Simulation summary

- appearance of O⁺ from gaseous RuOI under electron impact (co-products: RuI + 2 e⁻): CCSD(T)//ωB97X-D3(BJ) (remark: not checked against measurements; a large triples correction; a ground state's spin is unsure) 0 K thermochemical threshold energy 18.29 eV
- gas-phase dissociative electron attachment e⁻ + TiCl2(NEtMe) → TiCl(NEtMe)⁻ (rearranged) + Cl: r²SCAN-D4//ωB97X-D3(BJ) (remark: not checked against measurements) 0 K thermochemical threshold energy 4.40 eV
- the gas-phase dissociative ionization e⁻ + In(allyl)3 → In(allyl)2 + allyl⁺ + 2 e⁻: B2GP-PLYP-D3(BJ)//ωB97X-D3(BJ) (remark: not checked against measurements) 0 K thermochemical threshold energy 9.88 eV
- gas-phase dissociative ionization e⁻ + GeCl2(thf) → GeCl(thf) + Cl⁺ + 2 e⁻, thf: tetrahydrofuran: r²SCAN-D4//ωB97X-D3(BJ) (remark: not checked against measurements) 0 K thermochemical threshold energy 17.19 eV
- gas-phase dissociative electron attachment e⁻ + 1,3-C4F6 → CF2CFCCF2 + F⁻, parent molecule: hexafluoro-1,3-butadiene: B2GP-PLYP-D3(BJ)//ωB97X-D3(BJ) (remark: not checked against measurements) 0 K thermochemical threshold energy 1.22 eV
- gas-phase ion-pair formation e⁻ + ScH(vinyl)2 → Sc(vinyl)2⁺ + H⁻ + e⁻: CCSD(T)//ωB97X-D3(BJ) (remark: not checked against measurements) 0 K thermochemical threshold energy 8.10 eV
- gas-phase reaction e + VH3 → VH2⁺ + H + 2e with rearrangement of the fragment ion: PBE0-D3(BJ)//ωB97X-D3(BJ) (remark: not checked against measurements) 0 K thermochemical threshold energy 8.88 eV
- gas-phase dissociative ionization e⁻ + YCl2(NEtMe) → YCl2 + NEtMe⁺ (rearranged) + 2 e⁻: B2GP-PLYP-D3(BJ)//ωB97X-D3(BJ) (remark: not checked against measurements) 0 K thermochemical threshold energy 8.96 eV
- CF3CHF⁺ formation from gas-phase CH2FCF3 (e⁻ + CH2FCF3 → CF3CHF⁺ + H + 2e⁻), parent molecule: 1,1,1,2-tetrafluoroethane: PBE0-D3(BJ)//ωB97X-D3(BJ) 0 K thermochemical threshold energy 13.83 eV
- the gas-phase ion-pair formation e⁻ + TiCp(NH2)3 → TiCp(NH2)2⁺ + NH2⁻ + e⁻: B2GP-PLYP-D3(BJ)//ωB97X-D3(BJ) (remark: not checked against measurements) 0 K thermochemical threshold energy 8.72 eV
- gas-phase dissociative electron attachment e⁻ + SnF4(NMe3) → SnF3(NMe3) + F⁻: B2GP-PLYP-D3(BJ)//ωB97X-D3(BJ) (remark: not checked against measurements) 0 K thermochemical threshold energy 1.43 eV
- the gas-phase dissociative ionization e⁻ + GaH2(OtBu) → GaH(OtBu)⁺ + H + 2 e⁻: ωB97M-V//ωB97X-D3(BJ) (remark: not checked against measurements) 0 K thermochemical threshold energy 10.01 eV